Computed values

| formula | system | functional | remark | result |
|---|---|---|---|---|
| Si(100)(2×1) with H–Si–Si–H dimers after taking up 0.8 × 10¹⁴ HCl/cm² | recoil ejection of Cl from the surface, PKA: outermost Cl with 1 Cl–Si bond to the surface, direction: outward normal, cell: 1.18 nm², temperature: 0 K | r2SCAN | this method missed its lab check on differences between elements' cohesive energies | frozen-atom removal energy (to take neutral Cl far away with every atom frozen) 4.14 eV |
| α-cristobalite SiO2(101) with 4.9 single silanols per nm² | recoil ejection of OH from the surface, kick along the outward normal to the group OH as a whole, which has 1 O-Si bond to the surface and whose O lies 0.18 Å below the highest atom, 1.63 nm² cell at 0 K | PBEsol on r2SCAN geometries | not checked against measurements | frozen-atom removal energy (to take neutral OH far away with every atom frozen) 6.46 eV |
| (2×1)-reconstructed Si₀.₅Ge₀.₅(100) surface with every dimer atom capped by a single H | recoil ejection of SiH from the surface, kick 25° from the outward normal at a random open azimuth to the group SiH as a whole, which has 3 Si-Ge bonds to the surface and whose Si lies 1.47 Å below the highest atom, 1.22 nm² cell at 0 K | r2SCAN | not checked against measurements | frozen-atom removal energy (to take neutral SiH far away with every atom frozen) 6.52 eV |
| initially adsorbate-free Cu(111) slab with H added at an areal density of 13.7 nm⁻² | recoil ejection of Cu from the surface, kick along the outward normal to the Cu atom, which has 9 Cu-Cu and 3 Cu-H bonds to the surface and lies 0.79 Å below the highest atom, 0.66 nm² cell at 0 K | RPBE on r2SCAN geometries | the same calculation in r2SCAN missed its lab check on differences between elements' cohesive energies | frozen-atom removal energy (to take neutral Cu far away with every atom frozen) 4.03 eV |
| β-Si3N4(0001) with 6.0 F and 6.0 NH per nm² | recoil ejection of NH from the surface, NH recoiling as a unit along the outward normal, bound to the surface by 2 N–Si bonds, its N initially 1.32 Å below the uppermost atom, 1.50 nm² supercell at 0 K | RPBE on r2SCAN geometries | not checked against measurements | frozen-atom removal energy (to take neutral NH far away with every atom frozen) 6.87 eV |
| chlorinated monoclinic HfO2(-111), with 2.3 terminal Cl and 6.9 bridging Cl per nm² | recoil ejection of Cl from the surface, PKA: outermost Cl with 1 Cl–Hf bond to the surface, direction: outward normal, cell: 1.31 nm², temperature: 0 K | RPBE on r2SCAN geometries | not checked against measurements | frozen-atom removal energy (to take neutral Cl far away with every atom frozen) 4.73 eV |